1. CoPdP (P4/nmm), (100) surface, 3.6 Å film: optB88-vdW (remark: doubtful: it includes the strain energy of another functional's geometry) surface energy 1.9 J/m²